Calculated properties

| Compound | Symmetry | System | Functional | Remark | Surface formation energy [J/m2] |
|---|---|---|---|---|---|
| tetragonal Fe2CoNi4 (110) | I4/mmm | 7.0 Å thin film | GGA-PBEsol | - | 2.7 |
| rhombohedral YAgOSe (11-20) | R-3m | 7.9 Å thin film | r2SCAN meta-GGA | - | 0.6 |
| trigonal SrRuOsO6 (11-20) | P312 | 10.5 Å thin film | SevenNet-l3i5 (machine-learned potential) | - | 0.6 |
| tetragonal NbRu2Fe (110) | P4/mmm | 6.6 Å thin film | optB86b-vdW+SOC | doubtful: it includes the strain energy of another functional's geometry | 2.6 |
| orthorhombic InPd4Sb3 (100) | Imm2 | 8.1 Å thin film | DFT-LDA | doubtful: it includes the strain energy of another functional's geometry | 1.2 |
| orthorhombic ordered Sc0.6Ga0.4N (010) | Immm | 4.4 Å thin film | GGA-PBEsol | - | 1.0 |
| tetragonal WRh (101) | P4/mmm | 11.2 Å thin film | DFT-LDA | doubtful: it includes the strain energy of another functional's geometry | 3.2 |
| trigonal HfNbInC (11-20) | P-3m1 | 6.4 Å thin film | SevenNet-0 (machine-learned potential) | - | 1.8 |
| tetragonal BaMg2Ge2 (100) | I4/mmm | 6.9 Å thin film | GGA-PBEsol | - | 0.9 |
| tetragonal Ti3MoRh2 (110) | P4/mmm | 4.4 Å thin film | HSE12s | doubtful: it includes the strain energy of another functional's geometry | 2.3 |
| tetragonal TiTaSb (001) | I4/mmm | 21.4 Å thin film | HSE06 hybrid DFT | doubtful: it includes the strain energy of another functional's geometry | 0.9 |
| trigonal Al4PAsSb2 (11-20) | P3m1 | 6.2 Å thin film | optB88-vdW | doubtful: it includes the strain energy of another functional's geometry | 0.7 |